DFT results

In2Al5As5Sb2 [Cm, monoclinic], Ga(In) center (site 2 of 2), 1-in-6 replacement by HSE06 hybrid DFT (remark: doubtful: it includes the strain energy of another functional's geometry) -> ΔE_sub -0.19 eV
LaBiO2Te [I4mm, tetragonal], Pb(Bi) center, 1-in-5 replacement by MVS (remark: doubtful: the moment doesn't fit the electron count, so bands are partly filled on this k-mesh) -> calculated widest band gap in the vicinity of the Fermi level 1.919 eV, calculated ε(lowest unoccupied) − ε(highest occupied) 0.000 eV
SrPb2Te2Se [C2/m, monoclinic] by HSE06 hybrid DFT -> crystallographic density D_x 6.861 g/cm3, mean nearest-neighbor separation 3.194 angstrom, length of lattice vector a 23.77 angstrom, b-axis lattice constant 4.565 angstrom, lattice constant c 7.909 angstrom, angle β between the conventional lattice vectors a and c 109.4 degrees
Zr3ZnIn2 [P4/mmm] by DFT-LDA -> D(E) averaged from about 0.2 eV below to about 0.2 eV above E_F 0.743 states/eV per atom